Computed values

crystal; system; theory; remark; result
amorphous InGaZnO4 (cooled at 3 K/ps); "In atom (bonded to 6 O; 3.85 Å from the defect) at an O vacancy holding one H (charge -1; as H on metal; the missing O was bonded to 2 In and 1 Ga; nearest metals Ga at 1.5 Å, In at 1.8 Å, In at 2.3 Å, Zn at 3.1 Å and Zn at 3.2 Å)"; r²SCAN; "not checked against measurements; a learned potential made the glass; it may ionize in a larger cell; metals trap two of the electrons, and in HSE06 such forms are almost never as stable as charge +1; without the cell's charged background, about 0.2 eV higher per unit of positive charge; with the core hole its sign may differ"; "initial-state In 1s binding-energy shift (relative to its element's mean in the defect-free film) -0.05 eV; initial-state In 1s binding-energy shift (relative to the same atom without the defect) 0.02 eV"
non-crystalline In–Ga–Zn oxide with [In]:[Ga]:[Zn] = 5:1:3; "In atom (bonded to 6 O; 3.76 Å from the defect) at interstitial H (charge -1; as H on metal; nearest metals Zn at 1.7 Å, Zn at 1.8 Å, Zn at 1.9 Å, In at 3.3 Å and In at 3.3 Å)"; r²SCAN; "not checked against measurements; a learned potential made the glass; usually not the lowest form at this charge; without the cell's charged background, about 0.2 eV higher per unit of positive charge; with the core hole its sign may differ"; "initial-state In 1s binding-energy shift (relative to its element's mean in the defect-free film) 0.10 eV; initial-state In 1s binding-energy shift (relative to the same atom without the defect) -0.26 eV"
non-crystalline In–Ga–Zn oxide with [In]:[Ga]:[Zn] = 2:2:1; "In atom (neighbours O at 2.06, 2.07, 2.14, 2.15, 2.37 and 2.45 Å; nearest metal Ga at 2.97 Å), non-defective cell, melt-quench realization 6"; r²SCAN; "not checked against measurements; a learned potential made the glass"; initial-state In 1s binding-energy shift (relative to its element's mean in the defect-free film) -0.10 eV
In2O3 in the amorphous phase; "In atom (bonded to 5 O; 3.24 Å from the defect) at an O vacancy holding one H (charge +1; as H on metal; the missing O was bonded to 4 In; nearest metals In at 2.2 Å, In at 2.2 Å, In at 2.4 Å, In at 2.6 Å and In at 3.6 Å)"; r²SCAN; "not checked against measurements; a learned potential made the glass; includes a lasting rearrangement of the glass; without the cell's charged background, about 0.2 eV higher per unit of positive charge; with the core hole its sign may differ"; "initial-state In 1s binding-energy shift (relative to its element's mean in the defect-free film) 0.35 eV; initial-state In 1s binding-energy shift (relative to the same atom without the defect) 0.20 eV"
amorphous In-Ga-Zn oxide (In:Ga:Zn = 1:3:2); "In atom (bonded to 5 O; 3.26 Å from the defect) at interstitial H (charge -1; as H on metal; nearest metals In at 1.7 Å, Zn at 1.9 Å, Ga at 2.3 Å, Ga at 2.9 Å and In at 3.3 Å)"; r²SCAN; "not checked against measurements; a learned potential made the glass; usually not the lowest form at this charge; without the cell's charged background, about 0.2 eV higher per unit of positive charge; with the core hole its sign may differ"; "initial-state In 1s binding-energy shift (relative to its element's mean in the defect-free film) 0.11 eV; initial-state In 1s binding-energy shift (relative to the same atom without the defect) -0.04 eV"
a-InGaO (In:Ga = 3:1); "In atom (bonded to 5 O; 3.72 Å from the defect) at an O vacancy holding two H (charge +2; as one H on metal and a hydroxyl; the missing O was bonded to 3 In; nearest metals In at 1.8 Å, In at 2.2 Å, In at 2.3 Å, In at 3.7 Å and In at 3.7 Å)"; r²SCAN; "not checked against measurements; a learned potential made the glass; without the cell's charged background, about 0.2 eV higher per unit of positive charge; with the core hole its sign may differ"; "initial-state In 1s binding-energy shift (relative to its element's mean in the defect-free film) 0.15 eV; initial-state In 1s binding-energy shift (relative to the same atom without the defect) 0.11 eV"
non-crystalline In–Ga–Zn oxide with [In]:[Ga]:[Zn] = 2:1:2; "In atom (bonded to 5 O; 3.79 Å from the defect) at interstitial H (charge -1; as a hydroxyl; nearest metals In at 2.6 Å, In at 2.6 Å, Zn at 2.7 Å, Zn at 2.8 Å and Zn at 3.0 Å)"; r²SCAN; "not checked against measurements; a learned potential made the glass; it may ionize in a larger cell; metals trap two of the electrons, and in HSE06 such forms are almost never as stable as charge +1; includes a lasting rearrangement of the glass; without the cell's charged background, about 0.2 eV higher per unit of positive charge; with the core hole its sign may differ"; "initial-state In 1s binding-energy shift (relative to its element's mean in the defect-free film) 0.32 eV; initial-state In 1s binding-energy shift (relative to the same atom without the defect) 0.05 eV"
non-crystalline In–Ga–Zn oxide with [In]:[Ga]:[Zn] = 3:2:1; "In atom (bonded to 5 O; to 6 O without the defect; 2.28 Å from the defect) at an O vacancy (charge 0; the missing O was bonded to 3 In and 1 Ga; nearest metals Ga at 1.4 Å, In at 1.8 Å, In at 2.3 Å, In at 2.9 Å and Ga at 3.7 Å)"; r²SCAN; "not checked against measurements; a learned potential made the glass; the structure isn't a minimum in HSE06; with the core hole its sign may differ"; "initial-state In 1s binding-energy shift (relative to its element's mean in the defect-free film) 0.21 eV; initial-state In 1s binding-energy shift (relative to the same atom without the defect) 0.32 eV"
a-InZnO (In:Zn = 2:1); "In atom (with a share of the trapped electrons; neighbours O at 2.16, 2.16 and 2.18 Å; nearest metal Zn at 2.70 Å; 1.69 Å from the defect) at an O vacancy (charge 0; the missing O was bonded to 2 In and 2 Zn; nearest metals In at 1.7 Å, Zn at 2.2 Å, In at 2.4 Å, Zn at 2.6 Å and Zn at 3.3 Å)"; r²SCAN; "not checked against measurements; a learned potential made the glass; with the core hole its sign may differ"; "initial-state In 1s binding-energy shift (relative to its element's mean in the defect-free film) 0.53 eV; initial-state In 1s binding-energy shift (relative to the same atom without the defect) 0.35 eV"
amorphous In-Ga-Zn oxide (In:Ga:Zn = 1:1:2); "In atom (with a share of the trapped electrons; neighbours O at 2.14, 2.15 and 2.26 Å; nearest metal Zn at 2.53 Å; 2.33 Å from the defect) at an O vacancy holding one H (charge -1; as H on metal; the missing O was bonded to 1 In, 1 Ga and 2 Zn; nearest metals Zn at 2.1 Å, In at 2.3 Å, Zn at 2.3 Å, Ga at 2.5 Å and Ga at 3.4 Å)"; r²SCAN; "not checked against measurements; a learned potential made the glass; metals trap two of the electrons, and in HSE06 such forms are almost never as stable as charge +1; includes a lasting rearrangement of the glass; without the cell's charged background, about 0.2 eV higher per unit of positive charge; with the core hole its sign may differ"; "initial-state In 1s binding-energy shift (relative to its element's mean in the defect-free film) 0.32 eV; initial-state In 1s binding-energy shift (relative to the same atom without the defect) -0.14 eV"
non-crystalline In–Ga–Zn oxide with [In]:[Ga]:[Zn] = 2:1:1; "In atom (bonded to 6 O; 3.03 Å from the defect) at interstitial H (charge +1; as a hydroxyl; nearest metals Zn at 2.3 Å, Ga at 2.4 Å, Zn at 2.9 Å, Zn at 3.0 Å and In at 3.0 Å)"; r²SCAN; "not checked against measurements; a learned potential made the glass; the structure isn't a minimum in HSE06; without the cell's charged background, about 0.2 eV higher per unit of positive charge; with the core hole its sign may differ"; "initial-state In 1s binding-energy shift (relative to its element's mean in the defect-free film) 0.13 eV; initial-state In 1s binding-energy shift (relative to the same atom without the defect) 0.13 eV"
a-InZnO (In:Zn = 1:3); "In atom (bonded to 5 O; to 6 O without the defect; 3.98 Å from the defect) at interstitial H (charge +1; as a hydroxyl; nearest metals Zn at 2.4 Å, Zn at 2.5 Å, Zn at 2.5 Å, Zn at 2.5 Å and In at 2.6 Å)"; r²SCAN; "not checked against measurements; a learned potential made the glass; without the cell's charged background, about 0.2 eV higher per unit of positive charge; with the core hole its sign may differ"; "initial-state In 1s binding-energy shift (relative to its element's mean in the defect-free film) 0.14 eV; initial-state In 1s binding-energy shift (relative to the same atom without the defect) 0.08 eV"
a-InZnO (In:Zn = 1:1); "In atom (bonded to 6 O; 3.43 Å from the defect) at interstitial H (charge -1; as a hydroxyl; nearest metals In at 2.7 Å, In at 2.7 Å, In at 2.9 Å, In at 3.1 Å and Zn at 3.1 Å)"; r²SCAN; "not checked against measurements; a learned potential made the glass; it may ionize in a larger cell; metals trap two of the electrons, and in HSE06 such forms are almost never as stable as charge +1; includes a lasting rearrangement of the glass; without the cell's charged background, about 0.2 eV higher per unit of positive charge; with the core hole its sign may differ"; "initial-state In 1s binding-energy shift (relative to its element's mean in the defect-free film) -0.48 eV; initial-state In 1s binding-energy shift (relative to the same atom without the defect) -0.10 eV"
non-crystalline In–Ga–Zn oxide with [In]:[Ga]:[Zn] = 3:1:2; "In atom (bonded to 6 O; to 5 O without the defect; 2.95 Å from the defect) at interstitial H (charge +1; as a hydroxyl; nearest metals Zn at 2.4 Å, In at 2.5 Å, Ga at 2.6 Å, Ga at 2.9 Å and In at 2.9 Å)"; r²SCAN; "not checked against measurements; a learned potential made the glass; includes a lasting rearrangement of the glass; without the cell's charged background, about 0.2 eV higher per unit of positive charge; with the core hole its sign may differ"; "initial-state In 1s binding-energy shift (relative to its element's mean in the defect-free film) 0.10 eV; initial-state In 1s binding-energy shift (relative to the same atom without the defect) -0.15 eV"
non-crystalline In–Ga–Zn oxide with [In]:[Ga]:[Zn] = 4:1:1; "In atom (bonded to 5 O; 3.84 Å from the defect) at an O vacancy (charge +2; the missing O was bonded to 1 In, 1 Ga and 2 Zn; nearest metals In at 2.3 Å, Zn at 2.4 Å, Zn at 2.5 Å, Ga at 3.1 Å and Zn at 3.2 Å)"; r²SCAN; "not checked against measurements; a learned potential made the glass; includes a lasting rearrangement of the glass; without the cell's charged background, about 0.2 eV higher per unit of positive charge; with the core hole its sign may differ"; "initial-state In 1s binding-energy shift (relative to its element's mean in the defect-free film) 0.12 eV; initial-state In 1s binding-energy shift (relative to the same atom without the defect) 0.03 eV"
a-InGaO (In:Ga = 2:1); "In atom (with a share of the trapped electrons; neighbours O at 2.17, 2.18 and 2.19 Å; nearest metal In at 2.90 Å; 3.46 Å from the defect) at interstitial H (charge -1; as a hydroxyl; nearest metals Ga at 2.4 Å, In at 2.6 Å, In at 2.6 Å, Ga at 2.8 Å and In at 2.9 Å)"; r²SCAN; "not checked against measurements; a learned potential made the glass; metals trap two of the electrons, and in HSE06 such forms are almost never as stable as charge +1; without the cell's charged background, about 0.2 eV higher per unit of positive charge; with the core hole its sign may differ"; "initial-state In 1s binding-energy shift (relative to its element's mean in the defect-free film) 0.45 eV; initial-state In 1s binding-energy shift (relative to the same atom without the defect) -0.19 eV"